Computed values

r2SCAN gives Ti$_2$MoN$_4$ (Cmcm, orthorhombic) a density of 5.94 g/cm³, an atomisation energy per atom of 6.03 eV per atom and a density of states at the Fermi level of 0.36 per eV per atom.
r2SCAN gives Dy$_2$PdGeO$_6$ (P-1, triclinic) an enthalpy of formation of -2.6 eV per atom.
r2SCAN gives GeTcO$_4$(100) (P2$_1$/c, monoclinic) (remark: may be polar) a surface formation energy of 1.6 J/m^2.
r²SCAN+rVV10 gives BaMgTe$_2$ (I4/mcm, tetragonal) an enthalpy of formation of -1.5 eV per atom.
r2SCAN predicts that the (10-10) surface of wurtzite AlAs (P63mc) has a surface formation energy of 0.8 J/m^2.
r2SCAN gives TlFeO2 (P63mc) a calculated direct gap E$_g$^dir of 2.27 eV.
r2SCAN predicts that the (310) surface of LuMn4Si2 (P42/mnm) has an E$_{vac}$ − E$_F$ of 4.3 eV.
the RPA on formation and cohesion (on r²SCAN's orbitals) gives SrRu$_2$As$_2$ (I4/mmm, tetragonal) an E$_{coh}$ (RPA) of 4.74 eV per atom.
r2SCAN predicts that ZnNbN (P3m1, trigonal) (no spin) has an enthalpy of formation of -0.7 eV per atom.
r²SCAN+rVV10 predicts that CaHg$_3$As$_6$O$_{18}$Br$_2$ (P-1, triclinic) has a density of 6.57 g/cm³, a formation energy ΔE$_{cp}$ relative to the most competing phases of 22 meV per atom and an atomisation energy per atom of 3.92 eV per atom.
r²SCAN+rVV10 predicts that Au$_2$O$_3$Se$_3$S (P1, triclinic) has a density of 6.72 g/cm³ and a formation energy ΔE$_{cp}$ relative to the most competing phases of -15 meV per atom.
HSEsol gives CuMgMnGaO$_4$ (I-4, tetragonal) a calculated bandgap of 1.2 eV.
r2SCAN gives Nb7B2 (Cmmm) a V/N of 15 Å3/atom.
r2SCAN predicts that Mn$_2$Co$_3$ (R-3m, rhombohedral) has an enthalpy of formation of -0.1 eV per atom.
r2SCAN gives Ca$_3$ZrO$_5$ (C2/m, monoclinic) a net magnetization of 0.0 μB/atom.
r²SCAN+rVV10 gives AgAu$_2$BiO (P4/nmm, tetragonal) a V/N of 17 Å3/atom.